DFT results

| Compound | Space group | Method | N(EF) [per eV per atom] |
|---|---|---|---|
| W2CrRh9 | No. 123 | DFT-r2SCAN | 0.72 |